First-principles data

r2SCAN run on Mg2RhIrO6 (R3, #146), T = 300 K finished: median free path (heat carriers) = 60 nm, median speed (heat carriers) = 3.4 km/s, median lifetime (heat carriers) = 16 ps
r2SCAN run on BaSr3O4 (Pm-3m), at 300 K finished: lattice thermal conductivity = 4.0 W/(m K), isotopically pure lattice thermal conductivity = 4.0 W/(m K), lattice thermal conductivity in 100 nm grains = 2.6 W/(m K), lattice thermal diffusivity = 1.9 mm²/s, isochoric heat capacity = 2.07 MJ/(m³ K), heat capacity weighted anharmonic linewidth percent of frequency = 5.7
r2SCAN run on BaCaGe (P4/nmm) finished: mean phonon frequency = 115 cm-1, Debye temperature of the mean phonon frequency = 221 K, widest phonon gap = 0 cm-1, zero point energy = 21.4 meV/atom, isochoric specific heat at 298 K = 0.290 J/(g K)
HSE06 + spin-orbit coupling run on Hf7ZrO16 (P1, #1), holes finished: highest power factor over relaxation time (300 K) = 14 ×10¹⁰ W/(m K² s), highest power factor over relaxation time (600 K) = 30 ×10¹⁰ W/(m K² s), highest power factor over relaxation time (900 K) = 36 ×10¹⁰ W/(m K² s)
HSE06 + spin-orbit coupling run on MgCd2Se3 (Imm2, #44), holes finished: Seebeck coefficient at 900 K (doping 1e+18 per cm³) = 701 μV/K, Seebeck coefficient at 900 K (doping 1e+19 per cm³) = 503 μV/K, Seebeck coefficient at 900 K (doping 1e+20 per cm³) = 309 μV/K, Seebeck coefficient at 900 K (doping 1e+21 per cm³) = 142 μV/K
r2SCAN run on Pb2TiO(SeO3)2ClF (P2_1, #4) (remark: signs depend on the cell's orientation) finished: piezoelectric stress coefficient (e34) = -0.06 C/m², piezoelectric stress coefficient (e36) = 0.00 C/m²
r2SCAN run on MgScCrS4 (Imma, #74) finished: mean on site force constant (Mg) = 107 N/m, mean on site force constant (Sc) = 146 N/m, mean on site force constant (Cr) = 166 N/m, mean on site force constant (S) = 134 N/m
r2SCAN+rVV10 run on spinel Lu2MgSe4 finished: isochoric specific heat at 298 K = 0.241 J/(g K)
HSE06 run on RbSmS2 (R-3m, #166), electrons as charge carriers finished: highest power factor over relaxation time (300 K) = 12 ×10¹⁰ W/(m K² s), highest power factor over relaxation time (600 K) = 33 ×10¹⁰ W/(m K² s), highest power factor over relaxation time (900 K) = 58 ×10¹⁰ W/(m K² s)
r2SCAN+U run on Mg2NiTa2O8 (C2/c, #15) finished: highest phonon frequency = 867 cm-1, mean phonon frequency = 385 cm-1, Debye temperature of the mean phonon frequency = 739 K, widest phonon gap = 0 cm-1, zero point energy = 71.7 meV/atom, isochoric specific heat at 298 K = 0.402 J/(g K)
r2SCAN run on Cu2Cr3TiS8 (R-3m, #166), T = 300 K (remark: metallic, and in good metals electrons carry most of the heat; the lattice part leaves out scattering by electrons, so may be too high) finished: lattice thermal conductivity (a) = 9.9 W/(m K), lattice thermal conductivity (b) = 9.9 W/(m K), lattice thermal conductivity (c) = 8.4 W/(m K)
r2SCAN+rVV10 run on K2MgZn2Se4 (C2/m, #12), T = 300 K finished: median free path (heat carriers) = 4.6 nm, median speed (heat carriers) = 1.9 km/s, median lifetime (heat carriers) = 2.6 ps